compound	symmetry	case	method	remark	result
monoclinic CaLa2HfO6	P2_1/c	-	GGA-PBEsol	without LO-TO splitting	highest Γ-point phonon frequency 662 cm⁻¹
trigonal Hf2ZrSn2Se10	P-3m1	neutral zirconium antisite on the tin site (Zr_Sn), 45-atom host supercell	rVV10	-	computed E_gap (HOMO-LUMO) 0.000 eV
rock-salt InSe	Fm-3m	Sc substituting for In, 12.5% Sc	GGA-PBEsol	doubtful: the k-mesh, or the interpolation on it, may be too coarse	density of states within about 0.4 eV of the Fermi energy 0.405 states/eV per atom
trigonal Hf2NbC3	P-3m1	neutral hafnium vacancy (V_Hf), 24-atom host supercell	HSE06 hybrid DFT	-	density of states within about 0.4 eV of the Fermi energy 0.218 states/eV per atom